Q: What does r2SCAN meta-GGA give for half-Heusler MgAuSn (space group F-43m)?
A: The minimum plasma energy over polarizations is 6.78 eV, the ratio of the second-largest to the largest principal plasma energy is 1, the solar absorptance αs (flat surface) is 34 %, the daylight transmittance at a film thickness of 10 nm is 69 %, the LSPR quality factor −ε′/ε″ (λ = 633 nm) is 1.34 and the reflectance at 633 nm is 62 %.

Task: estimate the HSE06 hybrid DFT result for PbB2Se4 (space group Pmna).
Answer: calculated minimum direct energy gap 0.91 eV, mass density 6.09 g/cc and E_compound − E_competing phases 231 meV per atom

Q: What does HSE06, intrinsic part, bands filled at 300 K give for CaPtP (space group Pmc21)?
A: The spin Hall conductivity (HSE06) is -2 ħ/e S/cm and the SHC for spin along the spin-current direction (HSE06) is 10 ħ/e S/cm.

Task: estimate the an optimally tuned hybrid (PBE-based, with a spin-orbit correction) result for LiNbO3-type LiTaO3.
Answer: calculated difference between the minimum direct gap and the fundamental gap with the optimally tuned hybrid functional 0.02 eV

Q: What does r2SCAN meta-GGA give for Zr2Ir3In2 (space group R3m)?
A: The mass density is 12.39 g/cc, the E_compound − E_competing phases is -13 meV per atom, the atomization energy per atom is 6.11 eV/atom and the DOS at the Fermi level is 0.72 per eV per atom.

Task: estimate the r2SCAN meta-GGA result for Sc2IrZn (space group Fm-3m).
Answer: mass density 8.33 g/cc, atomization energy per atom 4.95 eV/atom and DOS at the Fermi level 0.506 per eV per atom

Q: What does r2SCAN+rVV10 give for ordered AgInSe0.5S1.5 (space group C2)?
A: The V/N is 25.0 Å^3/atom.

Task: estimate the r2SCAN+rVV10 result for Rb4In2S5 (space group P-1).
Answer: mass density 3.55 g/cc, E_compound − E_competing phases 1 meV per atom and atomization energy per atom 3.42 eV/atom

Task: estimate the Boltzmann equation in r2SCAN, with Pt's mass set to 95.6 result for NiPtF6 (space group R-3) (temperature: 300, mass of: Pt, mass: 95.6) (remark: without scattering by spins).
Answer: r2SCAN Boltzmann-transport lattice thermal conductivity κ_lat at 300 K, averaged over x, y and z, with the mass of one element artificially changed 12.43 W/m-K, largest principal value of the r2SCAN BTE lattice thermal conductivity tensor at 300 K with the mass of one element artificially altered 15.73 W/m-K, lattice thermal conductivity along the least conductive direction at 300 K (BTE, r2SCAN, one element's atomic mass modified) 10.78 W/m-K, κ_lat anisotropy ratio (max/min) at 300 K from the r2SCAN phonon BTE with mass substitution on a single element 1.46, isotopically pure average lattice thermal conductivity at 300 K (r2SCAN, BTE, one element's mass changed) 12.48 W/m-K and lattice thermal conductivity along the a axis at 300 K from the Boltzmann transport equation in r2SCAN with the atomic mass of one element changed 10.78 W/m-K

Task: estimate the r2SCAN, with independent particles result for Mn2Pd4GaSb (space group R-3m).
Answer: optical constant k of the film at 193 nm 1.72, index of refraction of the film at 193 nm 1.71 and thickness needed to block 193 nm light to OD 3 63 nm

Task: estimate the r2SCAN meta-GGA result for BaTi(PO4)2 (space group C2/m).
Answer: mass density 3.74 g/cc, E_compound − E_competing phases -33 meV per atom and atomization energy per atom 5.99 eV/atom

Q: What does r2SCAN meta-GGA give for Zr6CI12 (space group R-3)?
A: The κ_lat along the a axis at 300 K from the phonon Boltzmann equation in r2SCAN is 0.55 W/m-K, the component of the lattice thermal conductivity tensor along b at 300 K (DFT-r2SCAN, BTE) is 0.55 W/m-K, the κL along c at 300 K (r2SCAN-BTE) is 0.37 W/m-K, the cutoff MFP giving half of the total lattice thermal conductivity at 300 K by the BTE with the r2SCAN meta-GGA is 26.8 nm, the lattice contribution to the thermal conductivity at 300 K (directional average, single isotope per element, r2SCAN + BTE) is 0.49 W/m-K and the four-phonon contribution to the total scattering rate of heat-carrying phonons at 300 K (BTE, r2SCAN) is 15.1 %.

Task: estimate the strained cells' stresses (r2SCAN) result for Sc3InS6 (space group R3).
Answer: longitudinal (P-wave) modulus fed into AMSET 132 GPa

Q: What does r2SCAN+rVV10 give for the (210) surface of HfTiN2 (space group P4/mmm)?
A: The γ_surf is 2.35 J/m^2.

Q: What does r2SCAN meta-GGA give for SnWO4 (space group Pnna)?
A: The high-frequency dielectric constant ε∞ (r2SCAN) is 6.39.

Task: estimate the r2SCAN meta-GGA result for K3Tl4Te4 (space group Immm).
Answer: formation energy per atom -0.70 eV/atom

Q: What does r2SCAN+rVV10 give for the (21-31) surface of Sc3AlO6 (space group R-3)?
A: The IP is 6.07 eV.

Q: What does r2SCAN+U give for Ba2YFe3O8 (space group P4/mmm)?
A: The shear modulus of elasticity is 75 GPa and the elastic modulus is 192 GPa.

Q: What does r2SCAN meta-GGA give for CoTi4Se8 (space group C2/m) (remark: the magnetic order is undecided)?
A: The largest atomic magnetic moment is 1.90 μB, the Js is 0.06 T, the absolute DOS spin polarization at EF is 28 % and the FM stabilisation energy against the most favourable competing order is 3 meV per magnetic atom.

Task: estimate the r2SCAN meta-GGA result for Ca2Nb2O7 (space group P-1).
Answer: bulk modulus 65 GPa

Q: What does r2SCAN meta-GGA give for Ta2NiAs (space group P21/m)?
A: The shear modulus of elasticity is 101 GPa and the elastic modulus is 264 GPa.

Task: estimate the r2SCAN meta-GGA result for the (10-10) facet of Zr2P (space group P-62m).
Answer: workfunction 3.77 eV

Q: What does r2SCANh give for ordered AgIn0.5Ga0.5S2 (space group I-4)?
A: The ε(0) is 8.8.

Q: What does r2SCAN+U give for MnCrTi(PO4)3 (space group R3c)?
A: The V/N is 12.2 Å^3/atom.

Q: What does DFT (PBEsol) give for Y3Sb2Te (space group I4/mmm)?
A: The line resistivity at 8 nm linewidth and 300 K (square cross-section, spin-orbit effects included) is 38.0 uOhm cm.

Q: What does r2SCAN, of the electrons alone, at long wavelengths give for Zn3Al2Te6 (space group R3)?
A: The refraction index is 2.700 and the n_max − n_min is 0.038.

Task: estimate the r2SCAN meta-GGA result for the (105) facet of Mg3Ag4 (space group I4/mmm).
Answer: γ_surf 1.00 J/m^2

Q: What does r2SCAN+rVV10 give for Rb3In2Sb2 (space group Immm)?
A: The mass density is 4.26 g/cc, the E_compound − E_competing phases is 24 meV per atom, the atomization energy per atom is 2.39 eV/atom and the DOS at the Fermi level is 0.30 per eV per atom.

Q: What does r2SCAN meta-GGA give for MnIr6Ga5 (space group Immm)?
A: The mass density is 15.55 g/cc, the E_compound − E_competing phases is -5 meV per atom, the atomization energy per atom is 5.49 eV/atom and the DOS at the Fermi level is 0.16 per eV per atom.

Q: What does phonons at Γ and the response to a field (r2SCAN+rVV10) give for As2Se2S (space group C2/m)?
A: The static permittivity entered in the AMSET transport calculation is 74.0 and the effective polar phonon energy is 21 meV.

Q: What does r2SCAN meta-GGA give for SrCuGe (space group P-6m2)?
A: The net spin moment is 0.00 μB per atom.

Q: What does r2SCAN+U give for 1T-Li2NiO2?
A: The Λ50 (r2SCAN+U phonon BTE, 300 K) is 32.2 nm, the four-phonon contribution to the total scattering rate of heat-carrying phonons at 300 K (BTE, r2SCAN+U) is 6.0 % and the r2SCAN+U lattice thermal conductivity at 300 K for a grain size of 50 nm, normalized to the bulk value is 58 %.